DFT results

When Mg3Rh2Cu (Cmmm, #65) is calculated with r2SCAN, the electric field gradient V_zz at Rh is -0.67 ×10²¹ V/m², the asymmetry parameter of the electric field gradient at Rh is 0.52, the electric field gradient V_zz at Cu is 4.91 ×10²¹ V/m², the asymmetry parameter of the electric field gradient at Cu is 0.08, the magnitude of e²qQ/h at the Cu site is 26.1 MHz and the highest pure quadrupole resonance frequency of copper is 13.1 MHz.
We ran r2SCAN on CsRb2HgH5 (I4/mcm, #140) and found that its electric field gradient V_zz at Cs is -4.42 ×10²¹ V/m², its asymmetry parameter of the electric field gradient at Cs is 0.00, its magnitude of e²qQ/h at the Cs site is 0.367 MHz, its highest pure quadrupole resonance frequency of cesium is 0.079 MHz, its electric field gradient V_zz at Rb is -2.72 ×10²¹ V/m² and its asymmetry parameter of the electric field gradient at Rb is 0.19.
We ran r2SCAN on Sc3MgZr4 (P-1, #2) and found that its electric field gradient V_zz at Mg is 0.91 ×10²¹ V/m², its asymmetry parameter of the electric field gradient at Mg is 0.72, its magnitude of e²qQ/h at the Mg site is 4.37 MHz and its highest pure quadrupole resonance frequency of magnesium is 1.21 MHz.
We ran r2SCAN on YAg8Ga4 (I4/mmm, #139) and found that its electric field gradient V_zz at Y is -0.66 ×10²¹ V/m², its asymmetry parameter of the electric field gradient at Y is 0.00, its electric field gradient V_zz at Ga is -2.41 ×10²¹ V/m², its asymmetry parameter of the electric field gradient at Ga is 0.27, its magnitude of e²qQ/h at the Ga site is 9.95 MHz and its highest pure quadrupole resonance frequency of gallium is 5.03 MHz.
When ZrNb2Al2 (P4/mbm, #127) is calculated with r2SCAN, the electric field gradient V_zz at Zr is 3.35 ×10²¹ V/m², the asymmetry parameter of the electric field gradient at Zr is 0.00, the magnitude of e²qQ/h at the Zr site is 14.3 MHz, the highest pure quadrupole resonance frequency of zirconium is 4.28 MHz, the electric field gradient V_zz at Nb is -7.41 ×10²¹ V/m² and the asymmetry parameter of the electric field gradient at Nb is 0.37.
When Na6OsO6 (R-3, #148) is calculated with r2SCAN, the electric field gradient V_zz at Na is -2.01 ×10²¹ V/m², the asymmetry parameter of the electric field gradient at Na is 0.53, the magnitude of e²qQ/h at the Na site is 5.06 MHz, the highest pure quadrupole resonance frequency of sodium is 2.65 MHz, the electric field gradient V_zz at O is 7.68 ×10²¹ V/m² and the asymmetry parameter of the electric field gradient at O is 0.22.
We ran r²SCAN+rVV10 on KHg2AuCl8 (P-1, #2) and found that its electric field gradient V_zz at K is -2.85 ×10²¹ V/m², its asymmetry parameter of the electric field gradient at K is 0.27, its magnitude of e²qQ/h at the K site is 4.15 MHz and its highest pure quadrupole resonance frequency of potassium is 2.10 MHz.
We ran r2SCAN on Mg8RhZn2 (C2/m, #12) and found that its electric field gradient V_zz at Rh is -2.28 ×10²¹ V/m², its asymmetry parameter of the electric field gradient at Rh is 0.08, its electric field gradient V_zz at Zn is 2.62 ×10²¹ V/m², its asymmetry parameter of the electric field gradient at Zn is 0.52, its magnitude of e²qQ/h at the Zn site is 7.73 MHz and its highest pure quadrupole resonance frequency of zinc is 2.21 MHz.
When AgV2(P2O7)2 (P-1, #2) is calculated with r²SCAN+U, the electric field gradient V_zz at Ag is -11.1 ×10²¹ V/m² and the asymmetry parameter of the electric field gradient at Ag is 0.61.
We ran r2SCAN on Rb2YOsO6 (Fm-3m, #225) and found that its electric field gradient V_zz at Rb is 0.02 ×10²¹ V/m², its electric field gradient V_zz at Y is -0.03 ×10²¹ V/m², its electric field gradient V_zz at O is 4.05 ×10²¹ V/m², its asymmetry parameter of the electric field gradient at O is 0.03, its magnitude of e²qQ/h at the O site is 2.51 MHz and its highest pure quadrupole resonance frequency of oxygen is 0.752 MHz.
When BiSbF8 (P21/m, #11) is calculated with r²SCAN+rVV10, the electric field gradient V_zz at Bi is 31.6 ×10²¹ V/m², the asymmetry parameter of the electric field gradient at Bi is 0.27, the magnitude of e²qQ/h at the Bi site is 323 MHz, the highest pure quadrupole resonance frequency of bismuth is 53.5 MHz, the electric field gradient V_zz at Sb is 3.88 ×10²¹ V/m² and the asymmetry parameter of the electric field gradient at Sb is 0.32.
We ran r²SCAN+rVV10 on HfHTeBr (R3m) and found that its electric field gradient V_zz at Hf is 3.47 ×10²¹ V/m², its asymmetry parameter of the electric field gradient at Hf is 0.00, its magnitude of e²qQ/h at the Hf site is 283 MHz, its highest pure quadrupole resonance frequency of hafnium is 60.6 MHz, its electric field gradient V_zz at H is -0.55 ×10²¹ V/m² and its asymmetry parameter of the electric field gradient at H is 0.00.
When Zr3Pd2ZnAl3 (P-62m, #189) is calculated with r2SCAN, the electric field gradient V_zz at Al is -2.02 ×10²¹ V/m², the asymmetry parameter of the electric field gradient at Al is 0.76, the magnitude of e²qQ/h at the Al site is 7.15 MHz and the highest pure quadrupole resonance frequency of aluminum is 1.97 MHz.
When Pd5Zn2In (Pbam) is calculated with r2SCAN, the electric field gradient V_zz at Zn is 1.38 ×10²¹ V/m², the asymmetry parameter of the electric field gradient at Zn is 0.51, the magnitude of e²qQ/h at the Zn site is 4.07 MHz, the highest pure quadrupole resonance frequency of zinc is 1.17 MHz, the electric field gradient V_zz at In is -8.03 ×10²¹ V/m² and the asymmetry parameter of the electric field gradient at In is 0.61.
When Sr2MnGaO5 (Fmmm, #69) is calculated with r²SCAN+U, the electric field gradient V_zz at Sr is -6.69 ×10²¹ V/m², the asymmetry parameter of the electric field gradient at Sr is 0.23, the magnitude of e²qQ/h at the Sr site is 49.3 MHz, the highest pure quadrupole resonance frequency of strontium is 8.18 MHz, the electric field gradient V_zz at Mn is 1.25 ×10²¹ V/m² and the asymmetry parameter of the electric field gradient at Mn is 0.64.
We ran r2SCAN on magnesium cyanamide (P63/mmc, #194) and found that its electric field gradient V_zz at Mg is 0.59 ×10²¹ V/m², its asymmetry parameter of the electric field gradient at Mg is 0.00, its magnitude of e²qQ/h at the Mg site is 2.83 MHz, its highest pure quadrupole resonance frequency of magnesium is 0.848 MHz, its electric field gradient V_zz at C is -4.53 ×10²¹ V/m² and its asymmetry parameter of the electric field gradient at C is 0.00.
We ran r2SCAN on BaMgCuSn2 (I-4m2, #119) and found that its electric field gradient V_zz at Ba is 3.38 ×10²¹ V/m², its asymmetry parameter of the electric field gradient at Ba is 0.00, its magnitude of e²qQ/h at the Ba site is 19.3 MHz, its highest pure quadrupole resonance frequency of barium is 9.65 MHz, its electric field gradient V_zz at Mg is -0.73 ×10²¹ V/m² and its asymmetry parameter of the electric field gradient at Mg is 0.00.
We ran r²SCAN+U+rVV10 on TlMn2SbCl8 (C2/m, #12) and found that its electric field gradient V_zz at Sb is -0.74 ×10²¹ V/m², its asymmetry parameter of the electric field gradient at Sb is 0.63, its magnitude of e²qQ/h at the Sb site is 9.69 MHz and its highest pure quadrupole resonance frequency of antimony is 2.73 MHz.
When Sc4MgSnC2 (P-6m2) is calculated with r2SCAN, the electric field gradient V_zz at Mg is -1.25 ×10²¹ V/m², the asymmetry parameter of the electric field gradient at Mg is 0.00, the magnitude of e²qQ/h at the Mg site is 5.99 MHz, the highest pure quadrupole resonance frequency of magnesium is 1.80 MHz, the electric field gradient V_zz at Sn is -36.7 ×10²¹ V/m² and the asymmetry parameter of the electric field gradient at Sn is 0.00.
When YAg3Al2 (Cmmm) is calculated with r2SCAN, the electric field gradient V_zz at Y is 4.75 ×10²¹ V/m², the asymmetry parameter of the electric field gradient at Y is 0.24, the electric field gradient V_zz at Al is -0.45 ×10²¹ V/m², the asymmetry parameter of the electric field gradient at Al is 0.81, the magnitude of e²qQ/h at the Al site is 1.61 MHz and the highest pure quadrupole resonance frequency of aluminum is 0.438 MHz.
When ZrPS (Immm, #71) is calculated with r2SCAN, the electric field gradient V_zz at S is 1.12 ×10²¹ V/m², the asymmetry parameter of the electric field gradient at S is 0.90, the magnitude of e²qQ/h at the S site is 1.89 MHz and the highest pure quadrupole resonance frequency of sulfur is 1.06 MHz.
We ran r²SCAN+rVV10 on Fr2CoSe2 (Ibam) and found that its electric field gradient V_zz at Fr is -11.7 ×10²¹ V/m², its asymmetry parameter of the electric field gradient at Fr is 0.34, its electric field gradient V_zz at Co is -2.29 ×10²¹ V/m², its asymmetry parameter of the electric field gradient at Co is 0.53, its magnitude of e²qQ/h at the Co site is 23.3 MHz and its highest pure quadrupole resonance frequency of cobalt is 4.84 MHz.
We ran r2SCAN on Ca2Ni3RuGe4 (P-4m2, #115) and found that its electric field gradient V_zz at Ca is -0.30 ×10²¹ V/m², its asymmetry parameter of the electric field gradient at Ca is 0.92, its magnitude of e²qQ/h at the Ca site is 0.300 MHz, its highest pure quadrupole resonance frequency of calcium is 0.058 MHz, its electric field gradient V_zz at Ru is 0.76 ×10²¹ V/m² and its asymmetry parameter of the electric field gradient at Ru is 0.00.
We ran r2SCAN on Y2MgCo5B2 (P4/mbm) and found that its electric field gradient V_zz at Y is 14.4 ×10²¹ V/m², its asymmetry parameter of the electric field gradient at Y is 0.37, its electric field gradient V_zz at Mg is 0.36 ×10²¹ V/m², its asymmetry parameter of the electric field gradient at Mg is 0.32, its magnitude of e²qQ/h at the Mg site is 1.73 MHz and its highest pure quadrupole resonance frequency of magnesium is 0.510 MHz.